monoclinic Pb4 Se3 Sr2 Te3 (C2/m)
functional: DFT (r2SCAN)
E_f: -1.11 eV/atom

hexagonal Ni2 Sn2 Zn3 (P63/mmc), V_Zn^0 defect (9-fold site), simulation box of 42 atoms
functional: rMS-RPBEl
density of states within about 0.4 eV of the Fermi energy: 0.323 states/eV per atom

tetragonal Cu4 La3 O2 P4 (101) (I4/mmm), thickness t = 3.9 Å
functional: DFT (PBEsol)
density of states within about 0.2 eV of the Fermi energy: 0.261 states/eV per atom

Mg4CdZnO6 (C2/m), neutral Mg vacancy (site 1 of 2), 24-atom cell
functional: DFT (r2SCAN)
average displacement of first-nearest-neighbor atoms away from the defect site: 0.136 Å
largest atomic shift in the host crystal: 0.174 Å

TaPtSe3Te (Cm)
functional: r²SCAN+D3(BJ)
density of states within about 0.4 eV of the Fermi energy: 0.462 states/eV per atom

trigonal Ba3 Ge2 Ni1 O8 (P-3m1)
functional: DFT (r2SCAN)
largest local spin magnetic moment μ_spin: 1.725 μB

monoclinic As1 Ba1 F1 (C2/m)
functional: DFT (PBEsol)
cell volume per atom: 23.8 Å³ per atom

tetragonal Ge2 Nb1 Sc2 Ti1 (P-4m2)
functional: PET-OMAD-S (machine-learned potential)
elastic constant C44: 54.18 GPa
ν (Hill average): 0.311

orthorhombic Al1 Ca1 Ga1 Zn2 (100) (Imm2), thickness t = 12.2 Å
functional: mBEEF
remark: doubtful: it includes the strain energy of another functional's geometry
E_surf: 1.09 J/m^2

orthorhombic In1 Sc1 Se3 Zn1 (Cmcm)
functional: hybrid DFT (HSE06)
theoretical min. direct gap: 2.061 eV

CaMg2Zn9 (C2/m), (100) surface, 4.2 Å film
functional: HSEsol
theoretical band-gap energy: 0.00 eV

monoclinic Ge6 S4 Se1 Sn2 Te3 (Cm)
functional: DFT (PBEsol)
avg. distance from Se to its 3 NNs: 2.665 Å
avg. distance from Te to its 3 NNs: 2.818 Å

cubic Ag3 Se4 V1 (P-43m)
functional: DFT (r2SCAN)
remark: doubtful: two programs disagree under PBEsol
cell volume per atom: 29.2 Å³ per atom

cubic Al1 Cu1 Ir1 Ti1 (F-43m)
functional: rMS-RPBEl
remark: doubtful: it includes the strain energy of another functional's geometry
E_f: -0.69 eV/atom

Sn5Se4 (P21/c)
functional: DFT (PBEsol)
E_f: -0.32 eV/atom

monoclinic Cu3 In2 Pd3 Sb1 Sn1 (Pm)
functional: DFT (PBEsol)
E_f: -0.23 eV/atom

beta-trisilicon tetranitride, Rh_Si defect, 1 in every 18 substituted
functional: hybrid DFT (HSE06)
theoretical maximum gap around the Fermi energy: 1.883 eV
theoretical energy of the lowest unoccupied state relative to the highest occupied state: 1.712 eV
total spin moment per cell: 1 μB
largest local spin magnetic moment μ_spin: 0.447 μB
experiment: undoped Si3N4 (amorphous): band gap = 5.0 eV (approximate value)

orthorhombic Al1 Cu1 Pt2 (Pmmm), V_Pt^0 defect, 32-atom supercell, elemental reference states
functional: hybrid DFT (HSE06)
remark: doubtful: it includes the strain energy of another functional's geometry
formation energy: 2.24 eV

Cu7Al3 (C2/m)
functional: r²SCAN+D4
cell volume per atom: 12.1 Å³ per atom

Al6 La2 Pd1, (10-10)-cut slab, ≈10-Å-thick layer with the outermost Al substituted by Zn, indices in the ordered crystal's lattice basis
functional: DFT (PBEsol)
mean NN distance: 2.670 Å
vertical distance between the top and bottom atoms: 8.814 Å
shortest interatomic distance between a substituted site and the remainder of the film: 2.540 Å

Ca2PdAu3Ga4 (C222), Ag substituting for Au (4-fold site), 1 in 9
functional: DFT (r2SCAN)
density of states within about 0.4 eV of the Fermi energy: 0.396 states/eV per atom

tetragonal Al3 Ni1 Pt1 Rh1 (P4mm), N_i^0 defect, 24-atom supercell, elemental reference states
functional: OFR2
remark: doubtful: it includes the strain energy of another functional's geometry
formation energy: 0.84 eV

Ca2Bi2O7 (Imma), As substituting for Bi (site 1 of 2), 1 in 8
functional: hybrid DFT (HSE06)
theoretical maximum gap around the Fermi energy: 1.620 eV
theoretical energy of the lowest unoccupied state relative to the highest occupied state: 1.620 eV

tetragonal Ag2 Ge1 Mg1 S4 (100) (I-4), thickness t = 14.1 Å
functional: DFT (LDA)
conduction band minimum below the vacuum level: 5.14 eV